Calculated properties

We ran GGA-PBEsol on the (11-20) surface plane of CaGeO6Se [No. 149] (7.3 Å film) and found that its surface energy σ is 1.08 J m-2.

We ran LDA (VWN) on the (100) surface of Co3Ni8 [C2/m] (7.5 Å film) (remark: doubtful: it includes the strain energy of another functional's geometry) and found that its surface energy σ is 3.06 J m-2.